[DD-PBE0 on HSE06 geometries] ZnO (zinc oxide), Pb_Zn, charge +1, spin 1/2, about C3v symmetry, nucleus: Zn with 4 O at 1.95 to 2.01 Å, 3.31 Å from the atom with the most spin, mean of 3 alike (remark: the isotropic part lacks core polarization): ⁶⁷Zn Fermi contact parameter a = -2.62 MHz, axial hyperfine parameter b(⁶⁷Zn) (where A∥ = a + 2b) = 0.33 MHz
[r2SCAN on HSE06 geometries] hexagonal La₂O₃ (P3̄m1), Hf_La-Zr_La, charge +1, spin 1/2, about Cs symmetry, nucleus: Hf with 6 O at 2.12 to 2.14 Å, part of the defect, 4.0 Å from the atom with the most spin (remark: this charge is never the stable one): spin-up minus spin-down electron count in the atom's Voronoi cell = 0.005 electrons
[RPBE] Au at the Σ9 (221)[1-10] symmetric tilt grain boundary in bcc Mo, one solute atom per 0.89 nm² (remark: only its sign in r2SCAN was checked against measurements): change in ideal work of separation per segregant atom, Rice-Wang thermodynamic model, segregant at its most favourable site on either fracture surface (negative if embrittling) = -1.06 eV
[PBEsol ΔSCF on r2SCAN+rVV10 geometries] hydroxylated α-quartz SiO₂(101̄0) with 7.6 vicinal silanol groups per nm², C atom (bonded to 3 H and Ga; one of 3 alike) of intact adsorbed GaMe3, coverage 0.76 per nm² (remark: its lab check passed, but had no case like this): BE(C 1s) relative to E_vac of the surface prior to adsorption (single-line experimental calibration) = 289.01 eV
[DFT (PBEsol)] perovskite cell of 8 CaTiO₃ units with co-substitution of 6 Ca by Nd and 6 Ti by Al, one quasi-random cell, stress-free, space group Pm, pseudocubic axes a ≤ b ≤ c (remark: not checked against measurements; includes local shifts around the defects): mean Ti polar displacement along the a axis = 0.000 angstrom, mean Ti polar displacement ⟨u_b⟩ = 0.047 angstrom, average c-axis polar displacement of titanium atoms = 0.054 angstrom, ionic dipole moment per unit volume from formal charges = 0.8 μC cm⁻²
[r2SCAN on HSE06 geometries] α-Al₂O₃ (R3̄c), Zn_Al-V_O, charge +2, spin 1/2, about C1 symmetry, nucleus: O with 3 Al at 1.84 to 2.03 Å and 1 Zn at 2.01 Å, 2.55 Å from the atom with the most spin (remark: in a test radical the isotropic part was over 25% off the all-electron value): isotropic hyperfine interaction with the oxygen-17 nucleus = -31.5 MHz, uniaxial hyperfine constant b of the oxygen-17 nucleus (A∥ = a + 2b) = -25.6 MHz
[r2SCAN+rVV10] amorphous InGaZnO4 with 6.9 OH per nm², reaction O-H* + In(NMe2)3 → O-In(NMe2)2* + HNMe2 (first ligand exchange), 1.16 nm² cell (remark: one patch of a glass that a learned potential made): vacuum-aligned highest occupied eigenvalue of the initial slab = -5.87 eV, slab ε_LUMO referenced to the vacuum level (before reaction) = -4.00 eV, surface-normal dipole of the simulation cell at the TS minus that of the surface before reaction (positive outwards) = 0.34 e Å
[rev-vdW-DF2] atomic Si adsorbed on Rh(211) precovered with 4.5 Si per nm², 1.78 nm² cell (remark: this method missed its lab check on clean surfaces): E_f (vs. SiH₄(g), H₂(g)) = -1.73 eV
[r2SCAN + Landauer transport] Ti substituting for Cu at the Σ5 (310)[001] symmetric tilt grain boundary in θ-CuAl2, 1.1 solute atoms per nm² (remark: this method missed its lab check on pure metals' clean boundaries; may include another fault beside the boundary; a lower, rearranged form isn't counted; may not be converged): ΔRA relative to the clean boundary = 0.265 fΩ m², Sharvin-corrected specific resistance = 0.767 fΩ m², average reflection probability R = 41.5 %, ballistic Landauer conductance per unit area = 0.5412 ×10¹⁵ S/m²
[PBEsol on HSE06 geometries] o-phase Hf₀.₅Zr₀.₅O₂(100) on an amorphous SiO₂ layer, O vacancy with added 2 H (charge +2; 0.7 Å into the amorphous SiO2 from the interface; nearest its centre are Si at 1.0 Å, O at 1.2 Å and H at 1.6 Å) in a stack (remark: atoms' shifts narrowly missed their lab check; one small model of the interface; the alloy is an ordered stand-in; includes a wider rearrangement of the stack): defect-induced initial-state ΔE_B(Si 2p) for one atom at a distance of 1.0 Å from the defect center = 0.52 eV, defect-induced initial-state ΔE_B(O 1s) for one atom at a distance of 1.2 Å from the defect center = 0.56 eV, defect-induced initial-state ΔE_B(O 1s) for one atom at a distance of 1.8 Å from the defect center = 0.54 eV, defect-induced initial-state ΔE_B(O 1s) for one atom at a distance of 1.9 Å from the defect center = 0.64 eV, defect-induced initial-state ΔE_B(O 1s) for one atom at a distance of 2.6 Å from the defect center = 1.75 eV, defect-induced initial-state ΔE_B(Zr 3d) for one atom at a distance of 2.9 Å from the defect center = 0.54 eV
[r2SCAN molecular dynamics] β-Si₃N₄(101̄0) surface, modified from bare by replacing 2 N with 3 O (3.0 nm⁻²), recoil ejection of Si from the surface, kick along the outward normal to the Si atom, which has 2 Si-N and 2 Si-O bonds to the surface and lies 0.88 Å below the highest atom, 1.32 nm² cell at 0 K, one trajectory after a recoil of 21.42 eV: Si height change z(4.55 fs) − z(0) = 0.54 angstrom, Si height change z(9.68 fs) − z(0) = 1.07 angstrom, Si height change z(14.29 fs) − z(0) = 1.52 angstrom, Si height change z(20.15 fs) − z(0) = 2.05 angstrom, Si height change z(26.53 fs) − z(0) = 2.59 angstrom, Si height change z(32.64 fs) − z(0) = 3.03 angstrom
[HISS] rutile SnO₂ (P4₂/mnm), Sc_Sn, net spin 1 μB at charge 0 and 0 μB at charge -1 (remark: the carrier changes its orbital on the way; such barriers missed their lab check, and real ones can be far lower): electron capture barrier E_b (classical, CCD, initial charge state q = 0) = 0.33 eV, electron capture barrier from Marcus theory (initial charge state 0) = 0.36 eV, non-radiative hole-capture barrier by Marcus theory, starting from charge state -1 = 0.01 eV
[PBE0-D3(BJ) on r2SCAN+rVV10 geometries] hydrogen-free silicon oxycarbide glass with 9 atomic percent carbon (simulated as Si₄₂C₁₀O₆₄), reaction Si-O + CH3OH → Si-OCH3 + H-O of one molecule with one Si-O bond, at one 1.67 Å bond picked as typical, with the attacked Si bonded to 3 O and 1 C, and the leaving O to 2 Si at an angle of 131° to the bond (remark: not checked against measurements; the glass is a bond-switching model; other bonds change too): reactant complex energy with respect to the isolated molecule and the empty glass = -0.55 eV
[RPBE//r2SCAN+rVV10] bare Ge(100) surface with buckled (asymmetric) dimers ordered p(2×2), reaction Ti(NMe2)4 → Ti(NMe2)3* + NMe2* (dissociative adsorption), 1.28 nm² cell (remark: r2SCAN+rVV10 missed its lab check on barriers; a higher saddle may lie on the way; the saddle covers only a later part of the step; the saddle covers only part of the step): reverse barrier height E_b,rev = 0.37 eV
[rev-vdW-DF2] AlF₂* → AlF* + F* step on Al-terminated D0₂₃-ZrAl₃(110) (remark: this method missed its lab check): energy barrier for the surface reaction from the adsorbed initial state = 0.57 eV
[rev-vdW-DF2] reaction Sc(cyclo[CCHCHCHCH])* → Sc* + cyclo[CCHCHCHCH]* on Sc/Si-terminated ScSi(010) (axes c < a < b) (remark: this method missed its lab check; the saddle has no imaginary mode on a rigid slab; DFT didn't follow the whole path): energy barrier for the surface reaction from the adsorbed initial state = 1.74 eV